First-principles data

| Crystal | System | Theory | Remark | Result |
|---|---|---|---|---|
| α-cristobalite SiO2(101) slab bearing 4.9 fluorine atoms per square nanometer | recoil ejection of F from the surface, topmost F, bonded to 1 surface Si atom, initial velocity along the outward normal, 1.63 nm² supercell, T = 0 K | DFT-r2SCAN | not checked against measurements | frozen-geometry removal energy E_rem of neutral F 7.06 eV |
| Si0.5Ge0.5(100)-(2×1), with one H on each dimer atom, then modified (H replaced by F: 0.8 per nm²) | recoil ejection of F from the surface, fluorine at a depth of 0.06 Å from the slab's highest atom, attached through 1 F–Si bond, recoiling perpendicularly outward, 0 K, 1.22 nm² cell | PBEsol on r2SCAN geometries | not checked against measurements | frozen-geometry removal energy E_rem of neutral F 6.19 eV |
| F-modified TiN(100) (16.8 F nm⁻² added to the bare surface) | recoil ejection of F from the surface, topmost F, bonded to 1 surface Ti atom, initial velocity along the outward normal, 0.71 nm² supercell, T = 0 K | DFT-r2SCAN | not checked against measurements | frozen-geometry removal energy E_rem of neutral F 5.58 eV |
| (100)-oriented Si slab with a 2×1 reconstruction and every dimer atom singly terminated by F | recoil ejection of F from the surface, kick 50° from the outward normal at a random open azimuth to the F atom, which has 1 F-Si bond to the surface and is outermost, 1.18 nm² cell at 0 K | DFT-r2SCAN | this method missed its lab check on differences between elements' cohesive energies | frozen-geometry removal energy E_rem of neutral F 5.72 eV |
| β-Si3N4(10-10) with NH2 and NH coverages of 4.5 and 4.5 nm⁻² | recoil ejection of H from the surface, topmost H, bonded to 1 surface N atom, initial velocity along the outward normal, 1.32 nm² supercell, T = 0 K | DFT-r2SCAN | not checked against measurements | frozen-geometry removal energy E_rem of neutral H 4.80 eV |
| initially bare Cu(111), then modified (added H: 13.7 per nm²) | recoil ejection of Cu from the surface, kick along the outward normal to the Cu atom, which has 9 Cu-Cu and 3 Cu-H bonds to the surface and lies 0.79 Å below the highest atom, 0.66 nm² cell at 0 K | r2SCAN+rVV10 on r2SCAN geometries | the same calculation in r2SCAN missed its lab check on differences between elements' cohesive energies | frozen-geometry removal energy E_rem of neutral Cu 5.50 eV |
| fluorinated monoclinic HfO2(001), with 7.6 bridging F per nm² | recoil ejection of HfF from the surface, kick along the outward normal to the group HfF as a whole with ligands that it shared with its neighbours, which has 4 Hf-O, 1 Hf-F and 1 F-Hf bonds to the surface and whose Hf lies 1.13 Å below the highest atom, 1.06 nm² cell at 0 K | HSE06 on r2SCAN geometries | not checked against measurements | energy required to fully detach neutral HfF without re-optimisation of either fragment 20.53 eV |
| fluorinated α-Al2O3(0001), with 5.1 terminal F and 5.1 bridging F per nm² | recoil ejection of F from the surface, kick along the outward normal to the F atom, which has 1 F-Al bond to the surface and is outermost, 1.37 nm² cell at 0 K | HSE06 on r2SCAN geometries | not checked against measurements | frozen-geometry removal energy E_rem of neutral F 6.80 eV |
| clean Re(0001) | recoil ejection of Re from the surface, kick along the outward normal to the Re atom, which has 9 Re-Re bonds to the surface and is outermost, 0.79 nm² cell at 0 K | DFT-r2SCAN | this method missed its lab check on differences between elements' cohesive energies | frozen-geometry removal energy E_rem of neutral Re 10.41 eV |
| initially clean W(110) surface with H at a coverage of 3.5 × 10¹⁴ cm⁻² | recoil ejection of H from the surface, momentum imparted along the outward normal to the topmost atom, H, held to the surface by 3 H-W bonds, 0.85 nm² surface cell at 0 K | r2SCAN+rVV10 on r2SCAN geometries | the same calculation in r2SCAN missed its lab check on differences between elements' cohesive energies | frozen-geometry removal energy E_rem of neutral H 3.27 eV |
| clean Al(110) | recoil ejection of Al from the surface, kick along the outward normal to the Al atom, which has 7 Al-Al bonds to the surface and is outermost, 0.90 nm² cell at 0 K | r2SCAN+rVV10 on r2SCAN geometries | the same calculation in r2SCAN missed its lab check on differences between elements' cohesive energies | frozen-geometry removal energy E_rem of neutral Al 4.00 eV |